Within r2SCAN+rVV10, an isolated Co adatom on Cu(111) covered with 0.25 ML of O (remark: the added element's arrangement is assumed) is found to have a distance to the nearest O atom (at the easiest hop's saddle) of 1.78 Å, a height above the clean surface's outermost atom (at the easiest hop's saddle) of 0.80 Å, a Bader charge (at the easiest hop's saddle) of 1.10 e and a magnitude of its Hirshfeld spin moment (at the easiest hop's saddle) of 2.46 μB.